{"formula": "Lu₄Sc₂Zn₅Si", "sg": "Cm, no. 8", "xc": "MS-PBEl", "density of electronic states g(E) within roughly 0.4 eV on either side of the Fermi level [states/eV per atom]": 0.631}
{"formula": "Zr₄WGe₃", "sg": "I4/mcm, no. 140", "xc": "r2SCAN meta-GGA", "density of electronic states g(E) within roughly 0.4 eV on either side of the Fermi level [states/eV per atom]": 0.528, "G_H [GPa]": 78.68, "E_VRH [GPa]": 201.5, "C11 [GPa]": 288.1, "C12 [GPa]": 112.4, "C13 [GPa]": 71.44}